Simulation summary

According to r2SCAN, Ga substituting for Si in Ti3C2Si (P63/mmc) (1 in 8) has a N(E) within ~0.4 eV of EF of 0.292 states/eV per atom.
According to HSE06, Pb incorporated on the vanadium sublattice in rutile VO₂ (P4₂/mnm) (1 in 8) has a N(E) within ~0.4 eV of EF of 0.004 states/eV per atom, a total spin magnetic moment of the cell of 7 μ_B and a largest single-site spin moment (m_max) of 0.953 μ_B.
At the r2SCAN+rVV10 level, Fe incorporated on the Rh sublattice in tetragonal YbRh₂Si₂ (I4/mmm) (1 in 10) (remark: doubtful) shows a N(E) within ~0.4 eV of EF of 2.261 states/eV per atom.
According to HSE06, FeGa4Al (I4/mcm) has a N(E) within ~0.4 eV of EF of 0.309 states/eV per atom, a spin polarization near EF of -27.49 % and a largest single-site spin moment (m_max) of 2.469 μ_B.
At the PBEsol level, Li incorporated on the Zn sublattice in cubic UNi₄Zn (F4̄3m) (1 in 4) shows a N(E) within ~0.4 eV of EF of 1.336 states/eV per atom.
According to PBEsol, Ir incorporated on the Rh sublattice in tetragonal NbRhPtPd (I4̄m2) (11.1% Ir) has a N(E) within ~0.4 eV of EF of 0.694 states/eV per atom.
According to r2SCAN+rVV10, P incorporated on the O sublattice (site 4 of 4) in tetragonal Ba₂V₅O₉ (P4/mmm) (1 in 18) has a N(E) within ~0.4 eV of EF of 0.373 states/eV per atom.
At the PBEsol level, As substituting for Ge (5-fold site) in ThIr2Ge2 (Cmme) (1 in 12) shows a N(E) within ~0.4 eV of EF of 0.497 states/eV per atom.
At the PBEsol level, a neutral Ti antisite on the Pd site (5-fold site) in tetragonal Sr₂TiPd₃As₄ (P4̄m2) (40-atom cell) shows a N(E) within ~0.4 eV of EF of 0.541 states/eV per atom.
At the TM level, cubic TiTaCr₄ (F4̄3m) shows a N(E) within ~0.4 eV of EF of 0.725 states/eV per atom.
According to LDA, Zr incorporated on the Nb sublattice in L12 NbRu₃ (25% Zr) has a N(E) within ~0.4 eV of EF of 1.088 states/eV per atom.
At the OFR2 level, TaNbWMo (Cmm2) shows a N(E) within ~0.4 eV of EF of 0.712 states/eV per atom.
According to SOGGA, tetragonal Fe₉PtNi₂ (P4/mmm) has a N(E) within ~0.4 eV of EF of 1.017 states/eV per atom, a spin polarization near EF of -47.82 % and a largest single-site spin moment (m_max) of 2.687 μ_B.
At the HSEsol level, Pt incorporated on the Si sublattice in tetragonal FeSi₂ (P4/mmm) (1 in 16) shows a N(E) within ~0.4 eV of EF of 0.168 states/eV per atom.
According to MS-B86bl, Au incorporated on the Pt sublattice in rhombohedral BaCaPtAl (R3m) (14.3% Au) has a N(E) within ~0.4 eV of EF of 0.888 states/eV per atom.
At the PBEsol level, Ti₂AlC MAX phase shows a N(E) within ~0.4 eV of EF of 0.395 states/eV per atom.
According to r2SCAN, Pd6SeS (Amm2) has a N(E) within ~0.4 eV of EF of 0.496 states/eV per atom.
According to PBEsol, a neutral Bi antisite on the Ag site in rhombohedral PtAgBi₆ (R3̄) (32-atom cell) has a N(E) within ~0.4 eV of EF of 0.517 states/eV per atom.
At the HSE06 level, neutral interstitial N in tetragonal Y₂AgGe₂ (P4/mbm) (30-atom cell) shows a N(E) within ~0.4 eV of EF of 0.300 states/eV per atom.
According to r2SCAN, Ni incorporated on the Co sublattice in Heusler VCo₂Ga (1 in 16) has a N(E) within ~0.4 eV of EF of 0.344 states/eV per atom, a spin polarization near EF of 76.42 %, a total spin magnetic moment of the cell of 17 μ_B and a largest single-site spin moment (m_max) of 1.179 μ_B.
At the r2SCAN level, orthorhombic Fe₃Pd₁₃ (Amm2) shows a N(E) within ~0.4 eV of EF of 0.728 states/eV per atom, a spin polarization near EF of -47.88 % and a largest single-site spin moment (m_max) of 3.580 μ_B.
At the HSE06 level, a neutral Si antisite on the Ta site in tetragonal TaSiTe (P4/nmm) (24-atom cell) shows a N(E) within ~0.4 eV of EF of 0.322 states/eV per atom.
According to r2SCAN+SOC, a neutral Si antisite on the C site in hexagonal Nb₄AuSiC₂ (P6̄m2) (32-atom cell) has a N(E) within ~0.4 eV of EF of 0.489 states/eV per atom.
According to PBEsol, RuCo6Rh2 (Immm) has a N(E) within ~0.4 eV of EF of 1.669 states/eV per atom and an E_mix (ref. RuRh₈ and RuCo₈, both I4/mmm) of 40.90 meV per atom.
According to GAM, W substituting for V in V3Co (Pm-3n) (1 in 24) has a N(E) within ~0.4 eV of EF of 1.155 states/eV per atom.
At the r2SCAN+SOC level, a neutral Mg-on-Pd antisite in Mg3Pd (P63cm) (24-atom cell) shows a N(E) within ~0.4 eV of EF of 0.380 states/eV per atom.
At the r2SCAN+SOC level, Sr2ZrAlO6 (Fm-3m) shows a N(E) within ~0.4 eV of EF of 0.475 states/eV per atom.
At the MS-B86bl level, Hf6Ir5Rh (P-1) shows a N(E) within ~0.4 eV of EF of 0.461 states/eV per atom.
According to r2SCAN+SOC, neutral interstitial N in rhombohedral Ag₃Ga₂Al₆ (R3̄m) (44-atom cell) has a N(E) within ~0.4 eV of EF of 0.289 states/eV per atom.
At the SG4 level, orthorhombic Au₆Ag₅Ge (Immm) shows a N(E) within ~0.4 eV of EF of 0.307 states/eV per atom.
At the PBEsol level, a neutral Pd-site vacancy in trigonal PdAu₃Ag₅Sn₃ (P3m1) (48-atom cell) shows a N(E) within ~0.4 eV of EF of 0.336 states/eV per atom.
At the BEEF-vdW level, a neutral Cr-site vacancy in trigonal Ta₃CrAl₂C₂ (P3m1) (32-atom cell) shows a N(E) within ~0.4 eV of EF of 0.396 states/eV per atom.